r2SCAN gives an O vacancy with added H near the interface of amorphous La2O3 on amorphous SiO2 (0.3 Å into the amorphous SiO2 from interface 1) (remark: one site in one model; a metastable level in HSE06; includes a wider rearrangement of the stack; its depth differs with its charge; the same calculation in HSE06 missed its lab check) a (0/-1) charge transition level above the VBM of amorphous La2O3 of 2.83 eV.